{"compound": "Cu (111), bare", "system": "(ethylcyclopentadienyl)(pyrrolyl)ruthenium adsorbed on a full inhibitor layer of aniline (bound by aniline → C6H6N* + ½ H2; 5.4 per nm²), less one molecule per cell,, 1.48 nm² cell", "method": "transition-state theory on r2SCAN+rVV10", "remark": "not checked against measurements; with estimated vibrations", "log10[k_des,mol (s⁻¹)] at 150 °C": 12.2}
{"compound": "clean TiN (100) facet", "system": "Mo(CO)6 adsorbed on a full inhibitor layer of ethanethiol (bound by EtSH → C2H5S* + ½ H2; 5.0 per nm²), 1.78 nm² cell", "method": "transition-state theory on optB88-vdW//r2SCAN+rVV10", "remark": "not checked against measurements; its electronic state is in doubt; with estimated vibrations", "log10[k_des,mol (s⁻¹)] at 150 °C": 11.6, "log10[k_des,mol (s⁻¹)] at 250 °C": 12.5}
{"compound": "OH-terminated amorphous SiO2 (4.1 OH nm⁻²)", "system": "bis(N,N'-diisopropylacetamidinato)manganese adsorbed on a full inhibitor layer of (dimethylamino)trimethylsilane (bound by SiMe3(NMe2) + H* → SiC3H9* + C2H7N; 2.8 per nm²), less one molecule per cell,, 1.45 nm² cell", "method": "transition-state theory on rev-vdW-DF2//r2SCAN+rVV10", "remark": "not checked against measurements; crowded by its periodic images; one patch of a glass that a learned potential made; the slab has a lower form; with estimated vibrations", "log10[k_des,mol (s⁻¹)] at 150 °C": 11.6}
{"compound": "Ru (0001), bare", "system": "bis(ethylcyclopentadienyl)ruthenium adsorbed on a full inhibitor layer of chlorotrimethylsilane (bound by SiMe3Cl → SiC3H8Cl* + ½ H2; 2.5 per nm²), less one molecule per cell,, 1.57 nm² cell", "method": "transition-state theory on rev-vdW-DF2//r2SCAN+rVV10", "remark": "not checked against measurements; a better pose may have been missed; the inhibitors move aside, over an unknown barrier; with estimated vibrations", "log10[k_des,mol (s⁻¹)] at 150 °C": 11.9}